First-principles data

We ran RPBE on r2SCAN geometries on dissolved Ti in ZrN (Fm-3m) (rich limits set by the pure elements or spontaneous vacancies, ignoring other compounds) (remark: the same calculation in r2SCAN missed its lab check) and found that its activation energy for Zr-vacancy-mediated diffusion at equilibrium under Zr-rich conditions, referenced to the most stable site is 5.55 eV and its activation energy for Zr-vacancy-mediated diffusion at equilibrium under N-rich conditions, referenced to the most stable site is 3.58 eV.

We ran RPBE on r2SCAN geometries on Co in solid solution in B2Zr (P6/mmm) (rich limits set by the pure elements or spontaneous vacancies, ignoring other compounds) (remark: the same calculation in r2SCAN missed its lab check; may not be converged with the cell's size; this route is in doubt) and found that its activation energy for Zr-vacancy-mediated diffusion at equilibrium under Zr-rich conditions, referenced to the most stable site is 12.30 eV and its activation energy for Zr-vacancy-mediated diffusion at equilibrium under B-rich conditions, referenced to the most stable site is 6.18 eV.